Simulation summary

When gaseous WF5(NiPr2) (name: (diisopropylamido)pentafluorotungsten) is calculated with ωB97X-D3(BJ), the Hirshfeld charge on W is 0.88 e, the minimum Hirshfeld charge on a single F atom is -0.23 e, the Hirshfeld charge of the most positive fluorine atom is -0.17 e and the Hirshfeld charge on the diisopropylamide ligand is 0.10 e.